{"formula": "amorphous InGaZnO4 cooled from the melt at 270 K/ps", "case": "O atom (bonded to 1 In and 3 Zn; 2.56 Å from the defect) at an O vacancy (charge +2; the missing O was bonded to 1 In, 2 Ga and 1 Zn; nearest metals Ga at 2.1 Å, In at 2.2 Å, Ga at 2.3 Å, Zn at 2.4 Å and Ga at 3.6 Å)", "xc": "HSE06 on r2SCAN geometries", "remark": "such values missed their lab check; a learned potential made the glass", "¹⁷O quadrupole coupling constant (C_Q) [MHz]": 2.19}